Simulation summary

Q: What does r²SCAN give for Li interstitial at the In-core 90° Shockley partial dislocation in InP (F-43m, #216) (Burgers vector 1/6⟨112⟩, line along ⟨110⟩, glide plane (111), core structure: glide set, with the double-period reconstruction, one defect per 16.7 Å of line)?
A: The distance between lithium and its closest atom in the bulk, charge +1 is 2.54 angstrom and the Lowdin charge of Li, bulk defect in charge state +1 is 0.75 e.